Calculated properties

Within PET-OMat-S (machine-learned potential), KLaSn2O6 (Amm2) (-1% biaxial strain in the (010) plane) is found to have an energy relative to the unstrained cell of 2.504 meV/atom and a mean in-plane stress, positive in tension of -2.921 GPa.